Simulation summary

| formula | space group | case | method | result |
|---|---|---|---|---|
| Cs3Eu(AsO4)2 | P21/m | 151Eu Mössbauer spectrum | r²SCAN | δIS (Eu, rel. to EuF3) 0.9 mm/s |
| Ba5Eu | Cmmm | 151Eu Mössbauer spectrum | r²SCAN | δIS (Eu, rel. to EuF3) -7.1 mm/s; quadrupole coupling eQV_zz at the Eu site 3.03 mm/s; electric field gradient Vzz at Eu 2.41 ×10²¹ V/m²; EFG asymmetry parameter η at the Eu site 0.31 |
| Cs3EuF6 | R-3m | 151Eu Mössbauer spectrum | r²SCAN | δIS (Eu, rel. to EuF3) 2.3 mm/s |
| EuMg2H6 | P4/mmm | 151Eu Mössbauer spectrum | r²SCAN | δIS (Eu, rel. to EuF3) -11.9 mm/s; quadrupole coupling eQV_zz at the Eu site 0.31 mm/s; electric field gradient Vzz at Eu 0.25 ×10²¹ V/m²; EFG asymmetry parameter η at the Eu site 0.00 |
| EuMg5Sb4 | P-3m1 | 151Eu Mössbauer spectrum | r2SCAN+rVV10 | δIS (Eu, rel. to EuF3) -11.7 mm/s; quadrupole coupling eQV_zz at the Eu site -0.56 mm/s; electric field gradient Vzz at Eu -0.44 ×10²¹ V/m²; EFG asymmetry parameter η at the Eu site 0.00 |
| Eu2Co3O8 | C2/m | 151Eu Mössbauer spectrum | r²SCAN | δIS (Eu, rel. to EuF3) -0.1 mm/s |
| BaEu2PdO5 | P4/mbm | 151Eu Mössbauer spectrum | r²SCAN | δIS (Eu, rel. to EuF3) 0.1 mm/s |
| EuPtIn | Pnma | 151Eu Mössbauer spectrum | r²SCAN | δIS (Eu, rel. to EuF3) -6.4 mm/s; quadrupole coupling eQV_zz at the Eu site 8.74 mm/s; electric field gradient Vzz at Eu 6.95 ×10²¹ V/m²; EFG asymmetry parameter η at the Eu site 0.05 |
| Ba4EuPt3O12 | C2/m | 151Eu Mössbauer spectrum | r²SCAN | δIS (Eu, rel. to EuF3) 3.2 mm/s |
| EuIrSn2 | Cmcm | 151Eu Mössbauer spectrum | r²SCAN | δIS (Eu, rel. to EuF3) -8.8 mm/s; quadrupole coupling eQV_zz at the Eu site -17.76 mm/s; electric field gradient Vzz at Eu -14.1 ×10²¹ V/m²; EFG asymmetry parameter η at the Eu site 0.77 |
| NaEuBO3 | C2/m | 151Eu Mössbauer spectrum | r²SCAN | δIS (Eu, rel. to EuF3) -14.1 mm/s; quadrupole coupling eQV_zz at the Eu site 8.77 mm/s; electric field gradient Vzz at Eu 6.98 ×10²¹ V/m²; EFG asymmetry parameter η at the Eu site 0.73 |
| K2EuMgSb2 | Pmc21 | 151Eu Mössbauer spectrum | r2SCAN+rVV10 | δIS (Eu, rel. to EuF3) -11.4 mm/s; quadrupole coupling eQV_zz at the Eu site 6.71 mm/s; electric field gradient Vzz at Eu 5.34 ×10²¹ V/m²; EFG asymmetry parameter η at the Eu site 0.12 |
| La2EuS4 | I-42d | 151Eu Mössbauer spectrum | r²SCAN | δIS (Eu, rel. to EuF3) -11.4 mm/s; quadrupole coupling eQV_zz at the Eu site 8.15 mm/s; electric field gradient Vzz at Eu 6.48 ×10²¹ V/m²; EFG asymmetry parameter η at the Eu site 0.00 |
| Ba3EuIr2O9 | C2/c | 151Eu Mössbauer spectrum | r²SCAN | δIS (Eu, rel. to EuF3) 0.6 mm/s |
| EuNiGe2 | Cmcm | 151Eu Mössbauer spectrum | r²SCAN | δIS (Eu, rel. to EuF3) -8.3 mm/s; quadrupole coupling eQV_zz at the Eu site 6.20 mm/s; electric field gradient Vzz at Eu 4.93 ×10²¹ V/m²; EFG asymmetry parameter η at the Eu site 0.32 |
| CsEuS2 | R-3m | 151Eu Mössbauer spectrum | r2SCAN+rVV10 | δIS (Eu, rel. to EuF3) -2.1 mm/s |
| SrEu2UO6 | P21/c | 151Eu Mössbauer spectrum | r²SCAN | δIS (Eu, rel. to EuF3) -6.2 mm/s |
| CaEu2IrO6 | P21/c | 151Eu Mössbauer spectrum | r²SCAN | δIS (Eu, rel. to EuF3) -3.9 mm/s |
| C4H6EuN3O7 | P3221 | 151Eu Mössbauer spectrum | r2SCAN+rVV10 | δIS (Eu, rel. to EuF3) 1.0 mm/s |
| EuScGe2O7 | C2 | 151Eu Mössbauer spectrum | r²SCAN | δIS (Eu, rel. to EuF3) 1.7 mm/s |
| EuMo6S8 | R-3 | 151Eu Mössbauer spectrum | r²SCAN | δIS (Eu, rel. to EuF3) -9.7 mm/s; quadrupole coupling eQV_zz at the Eu site -18.94 mm/s; electric field gradient Vzz at Eu -15.1 ×10²¹ V/m²; EFG asymmetry parameter η at the Eu site 0.02 |
| Eu2NbVO6 | P21/c | 151Eu Mössbauer spectrum | r²SCAN | δIS (Eu, rel. to EuF3) -9.2 mm/s; quadrupole coupling eQV_zz at the Eu site -11.48 mm/s; electric field gradient Vzz at Eu -9.14 ×10²¹ V/m²; EFG asymmetry parameter η at the Eu site 0.33 |
| CsEuZnO3 | Cmcm | 151Eu Mössbauer spectrum | r²SCAN | δIS (Eu, rel. to EuF3) 1.1 mm/s |
| EuPdAl4Si2 | P4/mmm | 151Eu Mössbauer spectrum | r²SCAN | δIS (Eu, rel. to EuF3) -10.2 mm/s; quadrupole coupling eQV_zz at the Eu site 5.65 mm/s; electric field gradient Vzz at Eu 4.49 ×10²¹ V/m²; EFG asymmetry parameter η at the Eu site 0.00 |
| Eu2Ti2O7 pyrochlore | - | 151Eu Mössbauer spectrum | r²SCAN | δIS (Eu, rel. to EuF3) 0.7 mm/s |
| EuB2Se4 | I422 | 151Eu Mössbauer spectrum | r²SCAN | δIS (Eu, rel. to EuF3) -13.4 mm/s; quadrupole coupling eQV_zz at the Eu site 7.51 mm/s; electric field gradient Vzz at Eu 5.98 ×10²¹ V/m²; EFG asymmetry parameter η at the Eu site 0.00 |
| EuPb2Bi | P4/mmm | 151Eu Mössbauer spectrum | r2SCAN+rVV10 | δIS (Eu, rel. to EuF3) -10.2 mm/s; quadrupole coupling eQV_zz at the Eu site 4.44 mm/s; electric field gradient Vzz at Eu 3.53 ×10²¹ V/m²; EFG asymmetry parameter η at the Eu site 0.00 |
| Eu3Rh4Al12 | P63/mmc | 151Eu Mössbauer spectrum | r²SCAN | δIS (Eu, rel. to EuF3) -6.5 mm/s; quadrupole coupling eQV_zz at the Eu site 18.34 mm/s; electric field gradient Vzz at Eu 14.6 ×10²¹ V/m²; EFG asymmetry parameter η at the Eu site 0.16 |
| Cs2EuV4O12 | P4/mmm | 151Eu Mössbauer spectrum | r²SCAN | δIS (Eu, rel. to EuF3) -8.8 mm/s |
| EuCuSF | P4/nmm | 151Eu Mössbauer spectrum | r²SCAN | δIS (Eu, rel. to EuF3) -13.3 mm/s; quadrupole coupling eQV_zz at the Eu site -0.20 mm/s; electric field gradient Vzz at Eu -0.161 ×10²¹ V/m²; EFG asymmetry parameter η at the Eu site 0.00 |
| EuReO4 | Cmcm | 151Eu Mössbauer spectrum | r²SCAN | δIS (Eu, rel. to EuF3) -5.5 mm/s |
| BaEuH2Br2 | P4mm | 151Eu Mössbauer spectrum | r²SCAN | δIS (Eu, rel. to EuF3) -13.9 mm/s; quadrupole coupling eQV_zz at the Eu site 5.85 mm/s; electric field gradient Vzz at Eu 4.65 ×10²¹ V/m²; EFG asymmetry parameter η at the Eu site 0.00 |